DFT results

[GGA-PBEsol] C15 CaRh2, V_{Rh}⁰, 24-atom cell, Ca-rich growth conditions: E_form = 0.89 eV